DFT results

ωB97M-V/SMD//B3LYP-D4 with no outer waters run on neutral complex [AuCl₃(H₂O)] in water, singlet with a square-planar ligand arrangement finished: Au–Cl Wiberg bond index (min) = 0.46, highest Wiberg bond index (WBI) between Au and Cl = 0.61, gold–water Wiberg bond order (WBO) = 0.25